* m-hafnium(IV) oxide, vanadium atom occupying a Hf lattice site, charge -2, spin 3/2, about C1 symmetry, nucleus: Hf with 7 O at 2.01 to 2.27 Å, 3.11 Å from the atom with the most spin: r2SCAN on HSE06 geometries net spin on the atom (in its Voronoi cell) 0.008 electrons
* 4H-carborundum, vanadium atom occupying a Si lattice site complexed with a native C interstitial, 4H polytype, charge +1, spin 1, on the quasi-cubic site of Si, about C3v symmetry, nucleus: Si with 4 C at 1.86 to 1.92 Å, 3.93 Å from the atom with the most spin, mean of 3 alike: r2SCAN on HSE06 geometries (remark: the ground state is unsure) net spin on the atom (in its Voronoi cell) 0.023 electrons